Computed values

Within phonons alone in r2SCAN, at 300 K, Pt$_{2}$SiSr (R$\bar{3}$m, no. 166) is found to have a mean free path of electrons at 300 K in r2SCAN of 8.0 nm.
Within phonons alone in r2SCAN, at 300 K, LaN$_{2}$ (C2/c, no. 15) is found to have a mean free path of electrons at 300 K in r2SCAN of 4.8 nm.
TbB2C (Pbam) was studied in phonons alone in r2SCAN, at 300 K, where its mean free path of electrons at 300 K in r2SCAN equals 7.5 nm.
Ca2Ni9Ga8 (R-3m) was studied in phonons alone in r2SCAN, at 300 K, where its mean free path of electrons at 300 K in r2SCAN equals 9.5 nm.
InS$_{3}$Y$_{4}$ (Pm$\bar{3}$m, no. 221) was studied in phonons alone in r2SCAN, at 300 K, where its mean free path of electrons at 300 K in r2SCAN equals 14.7 nm.
Within phonons alone in r2SCAN, at 300 K, BiHf (P4/nmm, no. 129) is found to have a mean free path of electrons at 300 K in r2SCAN of 6.1 nm.
Within phonons alone in r2SCAN, at 300 K, Be$_{2}$CoNi (Fm$\bar{3}$m, no. 225) is found to have a mean free path of electrons at 300 K in r2SCAN of 26.2 nm.
Within phonons alone in r2SCAN, at 300 K, La2IrSi3 (P6/mmm) is found to have a mean free path of electrons at 300 K in r2SCAN of 10.0 nm.
LiNi$_{2}$P$_{2}$ (I4/mmm, no. 139) was studied in phonons alone in r2SCAN, at 300 K, where its mean free path of electrons at 300 K in r2SCAN equals 6.6 nm.
Within phonons alone in r2SCAN, at 300 K, AsLi$_{2}$Rh (F$\bar{4}$3m, no. 216) is found to have a mean free path of electrons at 300 K in r2SCAN of 2.3 nm.
MgRu2Ir3 (P4mm) was studied in phonons alone in r2SCAN, at 300 K, where its mean free path of electrons at 300 K in r2SCAN equals 5.3 nm.
Within phonons alone in r2SCAN, at 300 K, HfInNSc (P$\bar{6}$m2, no. 187) is found to have a mean free path of electrons at 300 K in r2SCAN of 16.5 nm.
Within phonons alone in r2SCAN, at 300 K, B$_{4}$COTi$_{3}$V (R3m, no. 160) is found to have a mean free path of electrons at 300 K in r2SCAN of 6.3 nm.